- Al3Ti2 (space group #12): HSE06 density of states within about 0.2 eV of the Fermi level 0.564 states/eV per atom, shear modulus (Hill average) 58.54 GPa, Young's modulus (Hill average) 150.4 GPa, Poisson's ratio (Hill average) 0.284, longitudinal speed of sound in a polycrystal 7.296 km/s, transverse speed of sound in a polycrystal 4.004 km/s
- SnTi3 (space group #221), (001)-plane biaxial strain: +0.8%: HSE06 density of states within about 0.2 eV of the Fermi level 0.774 states/eV per atom, mean Fermi velocity 2.554 10⁵ m/s, energy relative to the unstrained cell 0.509 meV/atom, mean in-plane stress, positive in tension 0.695 GPa
- NiIr4 (space group #166), -3% equibiaxial strain in (0001), other strain components zero: LDA density of states within about 0.2 eV of the Fermi level 1.104 states/eV per atom
- CuPd3Fe2 (space group #123): HSE06 density of states within about 0.2 eV of the Fermi level 0.293 states/eV per atom, spin polarisation near the Fermi level -37.16 %, largest spin moment on one atom 3.542 μB
- RuIrLa4Ca4 (space group #139), +1% equibiaxial strain in (001), other strain components zero: mBEEF density of states within about 0.2 eV of the Fermi level 0.773 states/eV per atom
- Si2CGe (space group #25), ε_[010] = -1.5%, uniaxial: r2SCAN density of states within about 0.2 eV of the Fermi level 0.055 states/eV per atom, uniaxial stress, positive in tension -3.175 GPa
- WC-type TaC (space group P-6m2): LDA density of states within about 0.2 eV of the Fermi level 0.790 states/eV per atom, mean Fermi velocity 3.833 10⁵ m/s
- PtMn2Ge (space group #123), -3.6% axial strain along [100] at fixed cross-section: PBEsol density of states within about 0.2 eV of the Fermi level 0.711 states/eV per atom, mean Fermi velocity 2.829 10⁵ m/s, spin polarisation near the Fermi level -18.84 %, largest spin moment on one atom 2.464 μB, energy relative to the unstrained cell 14.44 meV/atom, uniaxial stress, positive in tension -10.19 GPa